Q: What does AM05 give for a (10-11) film of TiO (about 7 Å thick)?
A: The DOS within ~0.2 eV of EF is 0.533 states/eV per atom.